ordered CdS<sub>0.75</sub>Se<sub>0.25</sub> in Pm / MS1 (remark: doubtful: it includes the strain energy of another functional's geometry) / energy relative to the Pmn21 order: 1.779 meV/atom